We ran r²SCAN+rVV10 on dimagnesium carbide (space group Fm-3m, no. 225) and found that its energy of formation is 0.15 eV/atom.
When Mo2P3 (space group Cmc21) is calculated with r2SCAN, the centre of the filled Mo d states is -3.37 eV.
When LaPd$_{5}$ (space group P6/mmm, no. 191) is calculated with PBE, the density is 9.84 g/cm³, the energy above competing phases is -34 meV/atom, the cohesive energy is 4.37 eV/atom and the states at Fermi level is 1.05 per eV per atom.
When Ca$_{3}$Rh$_{4}$Ge$_{4}$ (space group I-43m, no. 217) is calculated with r2SCAN, the density is 6.31 g/cm³, the energy above competing phases is 19 meV/atom, the cohesive energy is 4.78 eV/atom and the states at Fermi level is 0.39 per eV per atom.
When NbOCl2 (space group C2/m) is calculated with PBE, the density is 3.09 g/cm³ and the cohesive energy is 5.10 eV/atom.
We ran r2SCAN on ErPt$_{2}$In (space group P6$_{3}$/mmc, no. 194) and found that its energy of formation is -1.10 eV/atom.
We ran r2SCAN on K2Ba2Te2O9 (space group P-3m1) and found that its net moment is 0.00 μB/atom.
We ran HSE06 on hauerite (manganese disulfide) (space group Pa-3, no. 205) and found that its narrowing of the HSE06 gap on aligning the spins is 0.86 eV and its HSE06 gap with parallel spins is 1.35 eV.
We ran r²SCAN+rVV10 on RbBiMgPdO$_{6}$ (space group P312, no. 149) and found that its calculated band gap is 2.39 eV.
When Na2AuBi (space group Cmcm) is calculated with PBE, the calculated band gap is 0.30 eV.
We ran r²SCAN+U on Mn$_{3}$Fe$_{2}$F$_{12}$ (space group P2, no. 3) and found that its density is 3.92 g/cm³ and its energy above competing phases is 29 meV/atom.
We ran PBE on Fe$_{3}$Co$_{2}$Si$_{3}$ (space group P6$_{3}$/mcm, no. 193) and found that its net moment is 0.74 μB/atom.